Computed values

When a 2D form of AlGa5Te5Se is calculated with r2SCAN, the IP is 5.44 eV.
When NaSbO2 in C2/c is calculated with r2SCAN, the shortest interatomic distance d_min is 1.979 Å.
When a Nb_Ti center in TiSnS4 in P2/m (1/4 substitution) is calculated with r2SCAN (remark: doubtful: it includes the strain energy of another functional's geometry), the energy of substitution is 0.73 eV.
When the (010) surface of Al2B2As3Sb in Cm (3.7 Å film) is calculated with PBEsol+D3(BJ), the E_vac − E_CBM is 3.89 eV.
When a (001)-oriented film of Co (approximately 14 Å thick, with Fe on the outermost Co sites) is calculated with PBE, the net spin moment is 1.87 Bohr magnetons per atom.
We ran PBE on the (110) face of H4FeO2Cl2 in C2/m (film thickness 17.3 Å) and found that its separation of the film's two opposite outermost atomic planes is 15.84 Å and its shortest interatomic distance d_min is 0.976 Å.
We ran HSE06@PBE on the (100) face of HfGeO4 in Cmmm (film thickness 16.5 Å) and found that its E_vac − E_CBM is 6.51 eV.
We ran PBEsol on a Sn_Ti center (next to 3 S and 3 Se) in Ti3SeS2 in Cm (1/18 substitution) and found that its density of electronic states g(E) within roughly 0.4 eV on either side of the Fermi level is 0.393 states/eV per atom.